With HSE, we obtain for Cd5STe4 (R3m) a calculated smallest valence-to-conduction band gap at the same k-point of 1.098 eV.
Calculations on MgZnO2 (Pmn21) (+1.5% uniaxial strain along [001]) with GGA-PBE yield a cell parameter a of 3.286 Å, a b-axis lattice constant of 5.646 Å, a unit cell dimension c of 5.320 Å, a volumetric mass density of 4.094 g cm⁻³, an average nearest-neighbour interatomic distance of 1.993 Å and a shortest Zn–X distance (X in the first shell) of 2.000 Å.
Calculations on A15 vanadium-gallium (Pm-3n) with GGA-PBE yield a volumetric mass density of 6.738 g cm⁻³, an average nearest-neighbour interatomic distance of 2.464 Å, a cell parameter a of 4.787 Å and a mean bond length between the Ga site and its 12 nearest neighbours of 2.676 Å. In the lab, V3Ga (Pm-3n) shows a density of 6.6 g/cm³ (A15 (Cr3Si type)) and a = 4.82 Å (A15).
Calculations on hexagonal AlB5N6 (P-6m2) with RPBE+D3 (remark: doubtful: it includes the strain energy of another functional's geometry) yield a formation energy of -0.6 eV atom⁻¹.
Calculations on orthorhombic CaSn (Cmcm) (-2% uniaxial strain parallel to [001]) with GGA-PBE (remark: doubtful) yield an avg. Fermi velocity v_F of 3.970 10⁵ m/s.
With GGA-PBEsol, we obtain for K2NiF4-type dibarium stannate (+3% (001) biaxial strain) a calculated bandgap energy of 2.5 eV.
Calculations on GaAl2BAs4 (Cm) (at 3 GPa) with GFN1-xTB (tight binding) (remark: doubtful: it relaxed to a cell whose proportions differ from the given one's by over 8%) yield a volume per atom of 18 Å³/atom.
With GGA-PBE, we obtain for double perovskite cesium sodium yttrium fluoride a volume per atom of 19 Å³/atom.
Calculations on a two-dimensional (2D) nanosheet of Pt3TeSSe4 (uniaxial strain of +1.6% parallel to the shortest primitive vector, no Poisson relaxation) with SCAN (remark: doubtful) yield an IP of 6.0 eV.
With PET-OMat-S (machine-learned potential), we obtain for cubic Hf3Sn (Fm-3m) (remark: doubtful: the cell is unstable against strain in DFT) a C11 of 96.08 GPa, a C12 of 111.7 GPa and a C44 of 42.33 GPa.
Calculations on Heusler MnRu2Ge with r²SCAN (remark: not the ground state; without LO-TO splitting) yield a highest phonon wavenumber at q = 0 (without LO–TO splitting) of 263 cm⁻¹.
With SevenNet-l3i5 (machine-learned potential), we obtain for CsCl-type ScAg a v_L (polycrystal) of 3.909 km/s, a polycrystalline transverse sound velocity of 1.757 km/s and a Debye temperature from elastic wave velocities of 215.9 K.
With r²SCAN, we obtain for rhombohedral Na2Sb2O3S3 (R3) a N(E) within ~0.2 eV of E_F of 0.134 states/eV per atom.
Calculations on orthorhombic Rb2S3 (dirubidium trisulfide) (Cmc2_1) (+1% (100) biaxial strain) with HSE06@PBE yield a calculated smallest valence-to-conduction band gap at the same k-point of 2.400 eV.
With LDA, we obtain for orthorhombic ordered W0.75Mo0.25Se1.5Te0.5 (Pmm2) (-1% uniaxial strain parallel to [001]) (remark: doubtful) a hole eff. mass (directional harmonic avg.) of 1.067 m0.
Calculations on orthorhombic Mo3SnS4Se4 (Pmm2) with PBE+D3(BJ) yield a volume per atom of 20 Å³/atom.